First-principles data

Within r²SCAN, VMnFeGe [F-43m] is found to have a ħω_p of 0.87 eV, a root-mean-square Fermi velocity of 2.21 ×10⁵ m/s and a ρλ of 148 ×10⁻¹⁶ Ω m².

Mg3TaIr4 [P4/mmm] was studied in r²SCAN, where its ħω_p equals 5.19 eV, its root-mean-square Fermi velocity equals 8.31 ×10⁵ m/s, its ρλ equals 16.0 ×10⁻¹⁶ Ω m², its minimum plasma energy ħω_p equals 4.83 eV, its Drude plasma energy (maximum over directions) equals 5.84 eV and its ρλ product along the best axis equals 12.5 ×10⁻¹⁶ Ω m².

TiTaSe4 [P2/m] was studied in r2SCAN+rVV10, where its ħω_p equals 3.45 eV, its root-mean-square Fermi velocity equals 5.32 ×10⁵ m/s, its ρλ equals 22.5 ×10⁻¹⁶ Ω m², its minimum plasma energy ħω_p equals 1.09 eV, its Drude plasma energy (maximum over directions) equals 4.37 eV and its ρλ product along the best axis equals 14.3 ×10⁻¹⁶ Ω m².

Within r²SCAN, D023-VAl3 is found to have a ħω_p of 3.28 eV, a root-mean-square Fermi velocity of 3.45 ×10⁵ m/s, a ρλ of 16.8 ×10⁻¹⁶ Ω m², a minimum plasma energy ħω_p of 2.45 eV, a Drude plasma energy (maximum over directions) of 3.62 eV and a ρλ product along the best axis of 14.1 ×10⁻¹⁶ Ω m².

BaRh12Si6 [R-3m] was studied in r²SCAN, where its ħω_p equals 3.08 eV, its root-mean-square Fermi velocity equals 3.30 ×10⁵ m/s, its ρλ equals 18.6 ×10⁻¹⁶ Ω m², its minimum plasma energy ħω_p equals 3.04 eV, its Drude plasma energy (maximum over directions) equals 3.17 eV and its ρλ product along the best axis equals 18.0 ×10⁻¹⁶ Ω m².

Ni4Zn3In [R-3m] was studied in r²SCAN, where its ħω_p equals 5.93 eV, its root-mean-square Fermi velocity equals 5.43 ×10⁵ m/s, its ρλ equals 8.09 ×10⁻¹⁶ Ω m², its minimum plasma energy ħω_p equals 5.89 eV, its Drude plasma energy (maximum over directions) equals 5.95 eV and its ρλ product along the best axis equals 8.01 ×10⁻¹⁶ Ω m².

KMnZrSe3 [Cmcm] was studied in r2SCAN+rVV10, where its ħω_p equals 1.97 eV, its root-mean-square Fermi velocity equals 3.71 ×10⁵ m/s, its ρλ equals 49.8 ×10⁻¹⁶ Ω m², its minimum plasma energy ħω_p equals 0.24 eV, its Drude plasma energy (maximum over directions) equals 2.70 eV and its ρλ product along the best axis equals 27.7 ×10⁻¹⁶ Ω m².

Within r²SCAN, BaRuAl4 [Pmma] is found to have a ħω_p of 3.65 eV, a root-mean-square Fermi velocity of 4.62 ×10⁵ m/s, a ρλ of 18.6 ×10⁻¹⁶ Ω m², a minimum plasma energy ħω_p of 2.15 eV, a Drude plasma energy (maximum over directions) of 4.41 eV and a ρλ product along the best axis of 13.3 ×10⁻¹⁶ Ω m².

LaNi4Ga [Cmmm] was studied in r²SCAN, where its ħω_p equals 3.25 eV, its root-mean-square Fermi velocity equals 4.00 ×10⁵ m/s, its ρλ equals 20.1 ×10⁻¹⁶ Ω m², its minimum plasma energy ħω_p equals 2.94 eV, its Drude plasma energy (maximum over directions) equals 3.57 eV and its ρλ product along the best axis equals 17.7 ×10⁻¹⁶ Ω m².

Within r²SCAN, CoNiSb4 [P2/m] is found to have a ħω_p of 3.95 eV, a root-mean-square Fermi velocity of 6.96 ×10⁵ m/s, a ρλ of 22.6 ×10⁻¹⁶ Ω m², a minimum plasma energy ħω_p of 2.92 eV, a Drude plasma energy (maximum over directions) of 4.88 eV and a ρλ product along the best axis of 15.1 ×10⁻¹⁶ Ω m².

GaBi [P4/nmm] was studied in r2SCAN+rVV10, where its ħω_p equals 7.56 eV, its root-mean-square Fermi velocity equals 11.1 ×10⁵ m/s, its ρλ equals 10.5 ×10⁻¹⁶ Ω m², its minimum plasma energy ħω_p equals 3.42 eV, its Drude plasma energy (maximum over directions) equals 8.94 eV and its ρλ product along the best axis equals 7.94 ×10⁻¹⁶ Ω m².

Y2Au5Si3 [Cmc21] was studied in r²SCAN, where its ħω_p equals 3.02 eV, its root-mean-square Fermi velocity equals 5.36 ×10⁵ m/s, its ρλ equals 30.0 ×10⁻¹⁶ Ω m², its minimum plasma energy ħω_p equals 1.45 eV, its Drude plasma energy (maximum over directions) equals 4.31 eV and its ρλ product along the best axis equals 15.6 ×10⁻¹⁶ Ω m².